{"compound": "Fe6BSiGe", "space_group": "P-6", "method": "PBEsol", "Fe₆BGe₂–Fe₆BSi₂ mixing energy (P6̄2m endmembers as reference) [meV atom⁻¹]": -0.393, "modulus of rigidity (Hill average) [GPa]": 96.32, "Hill Young's modulus EH [GPa]": 250.9, "highest Gamma-point phonon wavenumber of the calculated cell [cm^-1]": 624.9, "Poisson's ratio νH in the Hill approximation": 0.302, "polycrystalline P-wave velocity [km/s]": 6.639}